| formula | space group | system | functional | remark | e²qQ/h of ²⁷Al [MHz] | net spin within the atom's Voronoi cell [electrons] |
|---|---|---|---|---|---|---|
| α-Al2O3 | R-3c | Se on O's site, charge +1, spin 1/2, about C2 symmetry, nucleus: Al with 5 O at 1.76 to 2.12 Å and 1 Se at 2.33 Å, 2.33 Å from the atom with the most spin, mean of 2 alike | PBEsol on HSE06 geometries | this charge is never the stable one | -9.18 | 0.023 |